Calculated properties

r2SCAN+U predicts that Ag3CrF7 (Cmmm) has a plasma frequency of 0.96 eV, a rms Fermi velocity of 1.10 ×10⁵ m/s, a resistivity times mean free path of 63.4 ×10⁻¹⁶ Ω m², a lowest plasma frequency of 0.84 eV, a highest plasma frequency of 1.16 eV and a resistivity times mean free path along best axis of 48.3 ×10⁻¹⁶ Ω m². r2SCAN gives HfRh4Zn2Ga (P4/mmm) (remark: metallic, and in good metals electrons carry most of the heat) an electronic thermal conductivity by Wiedemann Franz at 300 K of 94 W/(m K), a bulk over shear modulus of 2.28, a longitudinal sound speed of 5.28 km/s, a transverse sound speed of 2.78 km/s, a mean sound speed of 3.11 km/s, a Debye temperature of 382 K and a minimum lattice thermal conductivity of 1.0 W/(m K).